Calculated properties

MgGa2SiAs4 (I-42m), start: r²SCAN, carriers: electrons; G₀W₀@r2SCAN, with spin-orbit coupling where it matters, averaged at 300 K, over all directions; average electron effective mass (G0W0) 0.15 m_e
triclinic Cl1 I2 Sb1 (P1̄, No. 2), start: r²SCAN, carriers: both; G₀W₀@r2SCAN, with spin-orbit coupling where it matters, averaged at 300 K, over all directions; average electron effective mass (G0W0) 1.08 m_e; direction-averaged hole mass from G0W0 1.33 m_e